First-principles data

| Crystal | Space group | System | Functional | Remark | Result | lab value |
|---|---|---|---|---|---|---|
| tetragonal Mn3Fe7Ni2Pd2 | P4mm | - | DFT (PBEsol) | doubtful: the cells may be in different spin or electronic states, so their differences needn't come from the stated change | density 9.303 g/cm³; mean distance to the nearest neighbour 2.467 Å; lattice constant a 2.524 Å; lattice constant c 24.82 Å | - |
| hexagonal Nb3HfSi2Sn2 | P-6m2 | - | r2SCAN meta-GGA | - | density 7.920 g/cm³; mean distance to the nearest neighbour 2.615 Å; lattice constant a 3.668 Å; lattice constant c 27.02 Å; mean distance from the Hf site to its 3 nearest neighbours 2.596 Å | - |
| cubic MnAl (manganese aluminum) | Pm-3m | +1.6% biaxial strain in the (001) plane | DFT (PBEsol) | - | density 5.481 g/cm³; mean distance to the nearest neighbour 2.527 Å; shortest distance from Al to its first shell of neighbours 2.527 Å; longest distance from Al to its first shell of neighbours 2.527 Å; strain normal to the (001) plane -2.879 % | unstrained MnAl (τ (L1_0), P4/mmm): density 5.2 g/cm³ |
| HgCd6Te7 | I-4m2 | - | r2SCAN meta-GGA | - | density 5.931 g/cm³; mean distance to the nearest neighbour 2.842 Å; lattice constant a 4.644 Å; lattice constant c 45.91 Å; mean distance from the Cd site to its 4 nearest neighbours 2.842 Å | - |
| triclinic CdHgV2O6 | P1 | - | DFT (PBEsol) | - | density 4.681 g/cm³; mean distance to the nearest neighbour 1.812 Å | - |
| V7Cu | Im-3m | - | r2SCAN meta-GGA | - | density 6.723 g/cm³; mean distance to the nearest neighbour 2.564 Å; lattice constant a 5.921 Å; mean distance from the Cu site to its 8 nearest neighbours 2.564 Å | - |
| tetragonal ZrAgSi | I4/mmm | - | r2SCAN meta-GGA | - | density 7.080 g/cm³; mean distance to the nearest neighbour 2.715 Å; lattice constant a 3.869 Å; lattice constant c 14.24 Å; mean distance from the Si site to its 9 nearest neighbours 2.756 Å | - |
| tetragonal K2CaI4 | I4/mmm | - | HSE06 hybrid DFT | - | density 3.077 g/cm³; mean distance to the nearest neighbour 3.175 Å; lattice constant a 6.134 Å; lattice constant c 17.96 Å; mean distance from the I site to its 2 nearest neighbours 3.162 Å | - |
| monoclinic C3Si7 | Cm | - | r2SCAN meta-GGA | - | density 2.844 g/cm³; mean distance to the nearest neighbour 1.993 Å; lattice constant a 11.43 Å; lattice constant b 3.299 Å; lattice constant c 8.316 Å; β of the conventional cell 119.9 ° | - |
| Au2CuPbTe4 | I-42m | - | r2SCAN meta-GGA | - | density 7.835 g/cm³; mean distance to the nearest neighbour 2.643 Å; lattice constant a 6.307 Å; lattice constant c 12.52 Å; mean distance from the Pb site to its 4 nearest neighbours 2.959 Å | - |
| monoclinic SnTiO4 | Cc | - | r2SCAN meta-GGA | - | density 2.671 g/cm³; mean distance to the nearest neighbour 1.829 Å; lattice constant a 10.02 Å; lattice constant b 5.942 Å; lattice constant c 10.19 Å; β of the conventional cell 109.1 ° | - |
| orthorhombic ZrSPo | Pnma | - | r²SCAN+D3(BJ) | - | density 6.488 g/cm³; mean distance to the nearest neighbour 2.698 Å; lattice constant a 6.627 Å; lattice constant b 3.859 Å; lattice constant c 13.30 Å; mean distance from the Po site to its 3 nearest neighbours 3.016 Å | - |
| hexagonal URu4B | P6/mmm | - | DFT (PBEsol) | - | density 12.56 g/cm³; mean distance to the nearest neighbour 2.377 Å; lattice constant a 5.193 Å; lattice constant c 7.396 Å; mean distance from the Ru site to its first shell of neighbours 2.387 Å | - |
| CdHg3S4 | P-43m | +3% biaxial strain in the (110) plane | r2SCAN meta-GGA | - | density 6.544 g/cm³; mean distance to the nearest neighbour 2.582 Å; shortest distance from Hg to its first shell of neighbours 2.591 Å; longest distance from Hg to its first shell of neighbours 2.605 Å; strain normal to the (110) plane -3.073 % | - |
| ErZr2Ga4 | I4/mmm | - | DFT (PBEsol) | - | density 7.699 g/cm³; mean distance to the nearest neighbour 2.749 Å; lattice constant a 6.824 Å; lattice constant c 5.823 Å; mean distance from the Zr site to its 10 nearest neighbours 2.879 Å | - |
| hexagonal U2Fe3Sn | P6_3/mmc | - | DFT (PBEsol) | doubtful | density 13.44 g/cm³; mean distance to the nearest neighbour 2.493 Å; lattice constant a 5.215 Å; lattice constant c 8.000 Å; mean distance from the Sn site to its 6 nearest neighbours 2.576 Å | - |
| trigonal Al4Pb | P-3m1 | - | DFT (PBEsol) | - | density 5.249 g/cm³; mean distance to the nearest neighbour 2.878 Å; lattice constant a 3.087 Å; lattice constant c 12.08 Å; mean distance from the Al site to its 12 nearest neighbours 3.013 Å | - |
| MgSnPSb | I212121 | - | HSE06 hybrid DFT | - | density 4.197 g/cm³; mean distance to the nearest neighbour 2.621 Å; lattice constant a 6.106 Å; lattice constant b 6.278 Å; lattice constant c 12.21 Å; mean distance from the Sb site to its 4 nearest neighbours 2.784 Å | - |
| orthorhombic Fe3Co | Cmmm | - | DFT (PBEsol) | - | density 8.597 g/cm³; mean distance to the nearest neighbour 2.415 Å; lattice constant a 2.786 Å; lattice constant b 3.960 Å; lattice constant c 7.930 Å; mean distance from the Co site to its 8 nearest neighbours 2.417 Å | - |
| TiNi2Al | Fm-3m | -0.8% biaxial strain in the (001) plane | r2SCAN meta-GGA | - | density 6.425 g/cm³; mean distance to the nearest neighbour 2.527 Å; shortest distance from Al to its first shell of neighbours 2.527 Å; longest distance from Al to its first shell of neighbours 2.527 Å; strain normal to the (001) plane 1.026 % | unstrained TiNi2Al (DO3, Fm-3m): density 6.38 g/cm³ |
| CsKCa2P2 | P4mm | - | HSE06 hybrid DFT | - | density 2.604 g/cm³; mean distance to the nearest neighbour 3.086 Å; lattice constant a 5.061 Å; lattice constant c 7.820 Å; mean distance from the P site to its 4 nearest neighbours 2.895 Å | - |
| rhombohedral Sr2AuP | R3m | - | HSE06 hybrid DFT | - | density 5.154 g/cm³; mean distance to the nearest neighbour 3.096 Å; lattice constant a 4.450 Å; lattice constant c 22.72 Å; mean distance from the Sr site to its 6 nearest neighbours 3.204 Å | - |
| NbZrB2 | Amm2 | - | r2SCAN meta-GGA | - | density 6.858 g/cm³; mean distance to the nearest neighbour 2.160 Å; lattice constant a 3.184 Å; lattice constant b 3.408 Å; lattice constant c 9.182 Å; mean distance from the Zr site to its 7 nearest neighbours 2.548 Å | - |
| cubic Cu4Al | P2_13 | +1% biaxial strain in the (110) plane | r2SCAN meta-GGA | - | density 7.567 g/cm³; mean distance to the nearest neighbour 2.452 Å; shortest distance from Al to its first shell of neighbours 2.359 Å; longest distance from Al to its first shell of neighbours 2.677 Å; strain normal to the (110) plane -0.911 % | - |
| BaGe2O5 | C2/m | - | r2SCAN meta-GGA | - | density 6.080 g/cm³; mean distance to the nearest neighbour 1.934 Å; lattice constant a 16.38 Å; lattice constant b 3.847 Å; lattice constant c 9.556 Å; β of the conventional cell 99.30 ° | - |
| hexagonal WPt5 | P-62m | - | r2SCAN meta-GGA | - | density 20.96 g/cm³; mean distance to the nearest neighbour 2.759 Å; lattice constant a 4.822 Å; lattice constant c 4.562 Å; mean distance from the W site to its 12 nearest neighbours 2.779 Å | - |
| monoclinic InScTl2Se4 | P2/m | - | r2SCAN meta-GGA | - | density 6.829 g/cm³; mean distance to the nearest neighbour 2.888 Å; lattice constant a 6.983 Å; lattice constant b 3.996 Å; lattice constant c 8.064 Å; β of the conventional cell 107.1 ° | - |
| Hf2Zr4RuSn2 | Amm2 | - | DFT (PBEsol) | - | density 9.334 g/cm³; mean distance to the nearest neighbour 2.835 Å; lattice constant a 3.416 Å; lattice constant b 13.81 Å; lattice constant c 7.996 Å; mean distance from the Ru site to its 6 nearest neighbours 2.643 Å | - |
| monoclinic Mn2P2O7 (dimanganese diphosphate) | P2_1/c | - | r2SCAN meta-GGA | - | density 3.776 g/cm³; mean distance to the nearest neighbour 1.635 Å; lattice constant a 4.540 Å; lattice constant b 10.28 Å; lattice constant c 5.389 Å; β of the conventional cell 97.12 ° | Mn2P2O7 (C2/m): density 3.707 g/cm³ |
| tetragonal EuPdGe3 | I4mm | - | DFT (PBEsol) | - | density 8.102 g/cm³; mean distance to the nearest neighbour 2.608 Å; lattice constant a 4.421 Å; lattice constant c 9.990 Å; mean distance from the Pd site to its 5 nearest neighbours 2.459 Å | a = 4.446, c = 10.153 Å (BaNiSi3 type) |
| tetragonal Ti8Ir3Cu5 | P4mm | - | r2SCAN meta-GGA | - | density 9.134 g/cm³; mean distance to the nearest neighbour 2.585 Å; lattice constant a 4.422 Å; lattice constant c 11.87 Å; mean distance from the Ir site to its 14 nearest neighbours 2.820 Å | - |
| CoNi3Se4 | P-43m | -0.5% biaxial strain in the (110) plane | DFT (PBEsol) | - | density 6.493 g/cm³; mean distance to the nearest neighbour 2.288 Å; shortest distance from Se to its first shell of neighbours 2.280 Å; longest distance from Se to its first shell of neighbours 2.336 Å; strain normal to the (110) plane 0.457 % | - |